DFT results

1. hydroxyl-terminated α-Al2O3(0001) (15.3 μ-OH/nm²), band of the O-H stretch of weakly hydrogen-bonded OH bonded to two Al (3 modes per cell) at the reacting site after the step O-H* + MoCl5 → O-MoCl4* + HCl, 1.4 nm² supercell: rev-vdW-DF2 (remark: such values missed their lab check in r2SCAN+rVV10; the product may have lower forms) intensity-weighted mean harmonic frequency 3586 cm⁻¹
2. the aqueous cleavage of the Si-O bond of Si(OH)2-O in the ring Si(OH)2O(SiH2O)4 (a cluster model of SiO2) by acid hydrolysis with H3O⁺, 3 further explicit waters, etchant at 1 mol/L, associative path: LC-ωPBE-D3(BJ)/SMD//B3LYP-D4 (remark: this method missed its lab check; the change with temperature is unreliable; probably too high, as the hydronium must stay beside the bond) base-10 logarithm of the per-bond Eyring rate in s⁻¹ at 80 °C and an etchant concentration of 1 mol L⁻¹ -1.4, base-10 logarithm of the per-bond Eyring rate in s⁻¹ at 160 °C and an etchant concentration of 1 mol L⁻¹ -0.8
3. hydrogenated a-C containing 36 atom % H (C96H54 supercell), one N2 molecule, solute at rest in its lowest-energy site in one amorphous cell, centred 2.67 Å from the nearest atom of the solute-free host, minimum solute–host separation r(N–H) = 2.53 Å: r²SCAN+rVV10 (remark: the glass is a bond-switching model; for the intact gas, which may also react with the glass) rigid-host harmonic ω_max of the guest 2470 cm⁻¹, 2nd highest harmonic frequency of the guest (host atoms fixed) 130 cm⁻¹, guest harm. vib. freq. (3rd highest, glass fixed) 110 cm⁻¹, 4th highest harmonic vibrational wavenumber of the guest in the rigid glass 90 cm⁻¹, 5th highest harmonic vibrational wavenumber of the guest in the rigid glass 70 cm⁻¹, 6th highest harmonic vibrational wavenumber of the guest in the rigid glass 40 cm⁻¹
4. the gas-phase dissociative electron attachment e⁻ + HfCp(NH2)2 → Hf(NH2)2⁻ + Cp: r²SCAN-D4//ωB97X-D3(BJ) (remark: not checked against measurements) thermochemical onset at 0 K 4.16 eV
5. amorphous InGaZnO4 with 6.9 OH per nm², etch step HF(g) → F (on 1 In) + H (on 1 O) (HF splitting its H-F bond, starting over Zn and O), 1.16 nm² cell: r²SCAN+rVV10 (remark: not checked against measurements; one patch of a glass that a learned potential made; other bonds change too; the surface is metastable, as it has a lower form) reaction energy of the same dissociation from separated reactants to the lowest-energy product found (bonding may differ from the equation) -0.97 eV
6. reaction [Sc(H2O)7]³⁺ + HPO4²⁻ ⇌ [Sc(HPO4)(H2O)5]⁺ + 2 H2O in aqueous solution, ligand, in any protonation state: phosphate: PBE0-D3(BJ)/SMD//B3LYP-D4 with no outer waters (remark: the same calculation in ωB97M-V/SMD missed its lab check; the method's mean absolute error on like measurements is 8.8 log units) common logarithm of the equilibrium binding constant at 25 °C 24.0
7. Ru2Si in Pnma, point defect V_Si: PBEsol + transition-state theory with r²SCAN vibrations (remark: the same calculation in r2SCAN missed its lab check on diffusion in compounds; its lowest form is Ru vacancy plus Ru on Si's site) log10 of the defect diffusion coefficient along the a axis in cm²/s at 300 °C -24.7
8. one HCl molecule on free-standing graphene with a ten-atom hole (two fused rings) whose 8 rim atoms each carry one H: transition-state theory on rev-vdW-DF2 on r²SCAN+rVV10 geometries (remark: not checked against measurements; rough, by a factor of ten or more; no tunnelling) log10 of the crossing frequency in s⁻¹ through a single pore from the gas at 1 bar, 25 °C 2.8, log10 of the crossing frequency in s⁻¹ through a single pore from the gas at 1 bar, 400 °C 4.5
9. the gas-phase dissociative ionization e⁻ + SiF3(dmae) → SiF3 + dmae⁺ (rearranged) + 2 e⁻, dmae: 2-dimethylaminoethoxo: r²SCAN-D4//ωB97X-D3(BJ) (remark: not checked against measurements) thermochemical onset at 0 K 10.31 eV
10. the reaction MoO2I* → MoO2* + I* on Si-terminated tetragonal MoSi2(112): rev-vdW-DF2 (remark: the surface itself rearranges) TS Mo···I distance (bond cleavage) 3.29 Å, transition-state imaginary-mode wavenumber with immobile slab atoms, sign dropped 21 cm⁻¹, total net Bader charge of the adsorbed species in the TS geometry -1.84 e, zero-point energy correction to the forward activation energy -0.01 eV
11. α-As2Te3 in C2/m, point defect Ta_As, 4i site, CN = 6 (Te), mean d = 2.87 Å: r²SCAN+rVV10 (remark: this charge state isn't settled) minimum Ta–Te interatomic distance in charge state +2 2.63 Å, off-centre displacement of the Ta atom at charge +2 0.06 Å, minimum Ta–As interatomic distance in charge state 0 2.73 Å, off-centre displacement of the Ta atom at charge 0 0.56 Å, minimum Ta–As interatomic distance in charge state -1 2.68 Å, off-centre displacement of the Ta atom at charge -1 0.55 Å
12. gaseous Rh(CO)2(NO), name: dicarbonyl(nitrosyl)rhodium: binary-encounter-Bethe (BEB) theory on Hartree-Fock orbitals with an ωB97M-V threshold (remark: not checked against measurements; Hartree-Fock's electronic state may differ from DFT's) peak electron-impact TICS 12.9 Å², electron energy E_max at peak ionization cross section 94 eV
13. perovskite-structured GdScO3, stress-free Pnma structure: r²SCAN+rVV10 (remark: not checked against measurements) average Gd bond length 2.358 Å, d_min of Gd bonds 2.245 Å, effective coordination number (ECoN) of Gd 6, maximum displacement d_max of Gd from its ideal site 0.37 Å, average Sc bond length 2.094 Å, d_min of Sc bonds 2.078 Å
14. a free-standing (10-10) film of 6 cation layers cut from wurtzite (P63mc) ZnO, 2×1 cell, with 1 H2O taken up on each face per 34 Å² cell: r²SCAN+rVV10 (remark: not checked against measurements) ⟨q_Bader⟩ of cations in cation layer 1 (surface layer = 1, average of both faces) 1.27 e, ⟨q_Bader⟩ of cations in cation layer 2 (surface layer = 1, average of both faces) 1.27 e, ⟨q_Bader⟩ of cations in cation layer 3 (surface layer = 1, average of both faces) 1.27 e
15. the gas-phase reaction SeH(OtBu) → SeH + OtBu: r²SCAN-D4//PBE0-D3(BJ) (remark: not checked against measurements) enthalpy of bond dissociation at 298 K 202.2 kJ mol⁻¹
16. HfO2:Yb (18.8 cat%) in the monoclinic P21/c phase with compensating V_O on 4.69% of sites, stress-free, Hf26Yb6O61 SQS supercell, one configuration: r²SCAN+rVV10 (remark: not checked against measurements; the polar phase is strongly distorted; a more distorted form of the stress-free polar phase is lower) ΔE relative to the polar Pca2_1 phase -11.1 meV per formula unit
17. gas-phase dissociative ionization e⁻ + guan → (CH3)2CHNCNCH(CH3)2⁺ + NMe2 + 2 e⁻, parent molecule: the neutral radical of the N,N'-diisopropyl-2-dimethylamidoguanidinato ligand: r²SCAN-D4//ωB97X-D3(BJ) (remark: not checked against measurements) thermochemical onset at 0 K 8.75 eV
18. an isolated pair of neutral Be atoms, lowest electronic state found, relative to the separate atoms: scalar-relativistic LDA (remark: not checked against measurements) pair interaction energy at an interatomic distance of 0.05 Å 3516.6 eV, pair interaction energy at an interatomic distance of 0.07 Å 2280.4 eV, pair interaction energy at an interatomic distance of 0.1 Å 1401.4 eV, pair interaction energy at an interatomic distance of 0.125 Å 1017.2 eV, pair interaction energy at an interatomic distance of 0.15 Å 774.2 eV, pair interaction energy at an interatomic distance of 0.2 Å 488.0 eV
19. Mg2Ir5SiB2 in P4/mbm, structure optimized with r2SCAN: r²SCAN + SOC ballistic-limit conductance per cross-sectional area, current crossing the (001) plane 0.360 ×10¹⁵ S/m², ballistic-limit conductance per cross-sectional area, current crossing the (100) plane 0.197 ×10¹⁵ S/m², ballistic-limit conductance per cross-sectional area, current crossing the (110) plane 0.197 ×10¹⁵ S/m², ballistic-limit conductance per cross-sectional area, current crossing the (101) plane 0.346 ×10¹⁵ S/m², ballistic-limit conductance per cross-sectional area, current crossing the (111) plane 0.337 ×10¹⁵ S/m²
20. ligand-transfer intermediate in the gas-phase reaction Ga(CH3)3 + AlCl3 → Ga(CH3)2Cl + Al(CH3)Cl2, singlet, both breaking and forming bonds present: PBE0-D3(BJ)//ωB97X-D3(BJ) (remark: not checked against measurements) relative enthalpy ΔH at 298 K (isolated reactants taken as zero) -105.3 kJ mol⁻¹
21. clean (001) surface of C54-TiSi2, reaction Hf(NMe2)4 → Hf(NMe2)3* + NMe2* (Hf(NMe2)4 = tetrakis(dimethylamido)hafnium) at a full inhibitor layer of bis(dimethylamino)dimethylsilane (bound by SiMe2(NMe2)2 → SiC4H12N* + C2H6N*; 1.3 per nm²), 1.57 nm² surface unit cell: r²SCAN+rVV10 (remark: the inhibitors move aside, over an unknown barrier; the slab has a lower form) r‡(Hf–N) for the reacting atoms 3.21 Å, r‡(N–Ti) for the reacting atoms 3.46 Å
22. gaseous NiCl2(OMe2), name: dichloro(dimethyl ether)nickel: ωB97M-V//ωB97X-D3(BJ) (remark: not checked against measurements) VIE 10.29 eV, EA_vert 1.93 eV, adiabatic electron affinity (AEA) with the anion as a loose complex of fragments 2.29 eV, vertical photodetachment energy of the anion (loosely associated fragments) 3.24 eV
23. the aqueous cleavage of the Si-O bond of Si(NHSiH3)2(OH)-OSiH3 (a cluster model of silicon oxynitride) by F⁻, 3 further explicit waters, etchant at 1 mol/L, associative path: ωB97M-V/C-PCM//B3LYP-D4 (remark: this method missed its lab check; the change with temperature is unreliable) base-10 logarithm of the per-bond Eyring rate in s⁻¹ at 80 °C and an etchant concentration of 1 mol L⁻¹ 1.7
24. NH3 adlayer on the W(110) surface, 1.14 nm² surface supercell: r²SCAN+rVV10//rev-vdW-DF2 adsorption energy per adsorbate averaged over the adlayer, 0.9 per square nanometre, negative if bound -1.33 eV, adsorption energy per adsorbate averaged over the adlayer, 3.5 per square nanometre, negative if bound -1.16 eV, adsorption energy per adsorbate averaged over the adlayer, 5.3 per square nanometre, negative if bound -0.97 eV, adsorption energy per adsorbate averaged over the adlayer, 7.0 per square nanometre, negative if bound -0.83 eV
25. interstitial oxygen in amorphous indium gallium zinc oxide (In:Ga:Zn = 1:3:6), at a site where it rests at charge 0 as a peroxide ion, with O bonded to Ga at 1.92 Å, Zn at 2.02 Å, and O bonded to Zn at 2.05 Å, Zn at 2.06 Å, In at 2.65 Å: r²SCAN (remark: a learned potential made the glass; not checked against measurements, and a related check on crystals missed; one site in one model) trap level E_t − E_v (0/2-) 0.44 eV
26. monoclinic HfO2 in P21/c, interstitial C, net spin 0 μB at charge +2 and 1 μB at charge +1: HISS (remark: the host also self-traps holes; such barriers missed their lab check, and real ones can be far lower) classical barrier for hole capture at charge state +1 (configuration-coordinate diagram) 0.78 eV, hole capture barrier from Marcus theory (initial charge state +1) 0.96 eV
27. gas-phase reaction TaOCl3 → TaOCl2 + Cl: PBE0-D3(BJ) initial-state Ta-Cl bond length for the ligand that is lost 2.271 Å, total Wiberg-Mayer bond order to the leaving ligand 1.00, relaxed force constant of the breaking bond 286 N/m, q_Bader(leaving ligand) in the reactant -0.56 e, bond snapping energy (electronic, unrelaxed fragments) 499 kJ mol⁻¹
28. the reaction Ni(acac)2(g) + 2 SiH3N(CH3)2(g) → NiSi2(s) + 2 CH3NCH2(g) + 3 C2H2(g) + 4 CO(g) + 8 H2(g), acac: acetylacetonate: CCSD(T) with measured sublimation enthalpies and rev-vdW-DF2's formation energy of the solid ΔH_298K for the reaction 11.35 eV
29. the aqueous oxidation of the Si-Si bond of SiH2(OH)-SiH(SiH3)2 (a cluster model of silicon) by H2O2, 3 further explicit waters, etchant at 1 mol/L, multistep oxidation: r²SCAN-D4/SMD//B3LYP-D4 (remark: this method missed its lab check; the change with temperature is unreliable) base-10 logarithm of the per-bond Eyring rate in s⁻¹ at 80 °C and an etchant concentration of 1 mol L⁻¹ 2.8
30. hydroxylated MgO(111), with 13.1 bridging OH per nm², C atom (bonded to 3 H and Al; one of 2 alike) of intact adsorbed AlMe2Cl, coverage 1.09 per nm²: r²SCAN on r²SCAN+rVV10 geometries net Bader charge of the carbon atom in the ground state -0.71 e, C Bader charge (core-hole state, incl. hole charge) -1.34 e, adsorbate's uptake of Bader electrons in response to core ionisation (overstates the charge transfer) 0.08, range of initial-state C 1s core-level shifts among like atoms (max − min) 0.12 eV
31. first transition state in the aqueous cleavage of the Si-H bond of Si(OSiH3)3-H (a cluster model of silicon's native oxide) by water (helped by F⁻), 3 further explicit waters, etchant at 1 mol/L, associative path; at this point: Si-O forms and H transfer: ωB97M-V/SMD//B3LYP-D4 bond order (Wiberg) of the Si–H linkage to the departing fragment 0.83, IAO charge on the central Si atom 1.61 e, IAO charge q(H) of the leaving atom -0.21 e, WBI of the forming Si–O bond 0.38
32. W/Cu(100) (single adatom), unreacted with the surface: GGA-PBEsol (remark: the same calculation in r2SCAN+rVV10 missed its lab check) E_b = E_slab + E_atom − E_slab+atom 4.15 eV